Simulation summary

Ag2NiBr6 (space group P21/c) by r2SCAN+U+rVV10 → formation energy per atom -0.38 eV atom⁻¹
trigonal CuIr₂O₆ (space group P321) by r2SCAN+U → formation energy per atom -0.83 eV atom⁻¹
tetragonal Rb₂KCuF₆ (space group I4/m) by r2SCAN meta-GGA → formation energy per atom -2.58 eV atom⁻¹
hexagonal Tm₅Tl₃ (space group P6₃/mcm) by r2SCAN meta-GGA → formation energy per atom -0.43 eV atom⁻¹
monoclinic Sr₅Cu₂ (space group C2/c) by r2SCAN meta-GGA → formation energy per atom 0.02 eV atom⁻¹
orthorhombic Na₃PuO₄ (space group Cmmm) by r2SCAN meta-GGA → formation energy per atom -2.41 eV atom⁻¹
Ti6MnBi2 (space group P-62m) by r2SCAN meta-GGA → formation energy per atom -0.15 eV atom⁻¹
rhombohedral Ca₂Zn₁₂Al₅ (space group R3̄m) by r2SCAN meta-GGA → formation energy per atom -0.18 eV atom⁻¹
orthorhombic Cs₃I₂F (space group Cmcm) by r2SCAN+rVV10 → formation energy per atom -2.13 eV atom⁻¹
tetragonal Sr₂Pd₃CuGe₄ (space group P4̄m2) by r2SCAN meta-GGA → formation energy per atom -0.61 eV atom⁻¹
hexagonal La₃MgAlSe₇ (space group P6₃) by r2SCAN+rVV10 → formation energy per atom -1.96 eV atom⁻¹
tetragonal Hf₂PdAu₃ (space group P4mm) by r2SCAN meta-GGA → formation energy per atom -0.72 eV atom⁻¹